First-principles data

compound	space group	case	method	remark	Fermi-contact hyperfine coupling a for silicon-29 [MHz]	²⁹Si anisotropic hyperfine parameter b (with A∥ = a + 2b) [MHz]
3C-silicon carbide	-	B–P complex (BC–PSi), 3C polytype, charge +1, spin 1/2, about Cs symmetry, nucleus: Si with 3 C at 1.89 Å and 1 B at 1.95 Å, 1.95 Å from the atom with the most spin	PBEsol on HSE06 geometries	probably depends on the cell's size; the isotropic part lacks core polarization	11.4	0.46
diamond cubic Si	Fd-3m	S on Si's site next to Se on Si's site, charge +1, spin 1/2, about C3v symmetry, nucleus: Si with 4 Si at 2.35 to 2.37 Å, 3.79 Å from the atom with the most spin, mean of 6 alike	r2SCAN on HSE06 geometries	probably depends on the cell's size; sensitive to the k-mesh; the isotropic part lacks core polarization	-13.3	-0.63
β-silicon nitride	P6₃/m, No. 176	Pb on the Si site (PbSi), charge -1, spin 1/2, about Cs symmetry, nucleus: Si with 4 N at 1.66 to 1.76 Å, 3.22 Å from the atom with the most spin, mean of 2 alike	r2SCAN on HSE06 geometries	this charge is never the stable one; the isotropic part lacks core polarization	4.21	-1.19
HfSiO4	I41/amd	B on Si's site next to a vacancy of O, charge +2, spin 1/2, about Cs symmetry, nucleus: Si with 4 O at 1.62 to 1.63 Å, 3.34 Å from the atom with the most spin, mean of 2 alike	PBEsol on HSE06 geometries	the isotropic part lacks core polarization	3.31	-0.22